1. BN (F-43m), Rh at the B position: hybrid DFT (HSE06) (remark: less sure for a partly filled d or f shell; the host's gap may be too narrow) trap level E_t − E_v (+2/+1) 1.13 eV, trap depth E_c − E_t (+2/+1) 4.66 eV, trap level E_t − E_v (+1/0) 2.33 eV, trap depth E_c − E_t (+1/0) 3.46 eV, trap level E_t − E_v (0/-1) 3.34 eV, trap depth E_c − E_t (0/-1) 2.45 eV
2. cubic ZnSe, Pt interstitial: r²SCAN with HSE06 band edges (remark: a lower state may be missing; spin-orbit coupling matters here, and is left out; less sure for a partly filled d or f shell; a charge may not be stable; the host's gap may be too narrow) trap level E_t − E_v (+2/+1) 0.23 eV, trap depth E_c − E_t (+2/+1) 2.19 eV
3. Zn4SeS3 (P-43m), Si at the S position, alloy with ordered site occupancies: DD-RSH-CAM (remark: a charge may not be stable) trap level E_t − E_v (+2/+1) 1.13 eV, trap depth E_c − E_t (+2/+1) 2.58 eV, trap level E_t − E_v (+1/0) 1.16 eV, trap depth E_c − E_t (+1/0) 2.55 eV
4. ferroelectric LiNbO3, K at the Nb position: hybrid DFT (HSE06) (remark: the host's gap is unsure) trap level E_t − E_v (-2/-4) 2.31 eV, trap depth E_c − E_t (-2/-4) 2.82 eV
5. beta-Si3N4, pair made of the H interstitial and a Si vacancy, total magnetic moment 0 μB for q = +1 and 1 μB for q = 0, metastable configuration at q = 0: hybrid DFT (HSE06) (remark: the same atoms are lower as another defect) trap level E_t − E_v (+1/0) 1.66 eV, trap depth E_c − E_t (+1/0) 4.10 eV
6. interstitial Zr in amorphous Si3N4, mean of per-cell minimum-energy sites: DD-PBE0 on r²SCAN geometries (remark: not checked against measurements; a learned potential made the glass; the guest binds to a flaw of the glass in some cells) trap level E_t − E_v (+4/+2) 1.45 eV, trap level E_t − E_v (+2/0) 2.23 eV
7. interstitial Ni in amorphous Zn2SiO4, mean of per-cell minimum-energy sites: DFT (r2SCAN) (remark: not checked against measurements; a learned potential made the glass) trap level E_t − E_v (+2/+1) 2.09 eV
8. α-Al2O3 (R-3c), pair made of Zn at the Al position and Mg at the Al position, lowest-energy structure taken separately for each charge: DD-r²SCAN (remark: its two charges lie on unlike sites or axes; not checked against measurements) trap level E_t − E_v (+1/0) 1.35 eV, dε(+1/0)/dP, referenced to the VBM -9 meV/GPa, rate of change with pressure of E_C − E_T for the (+1/0) level 60 meV/GPa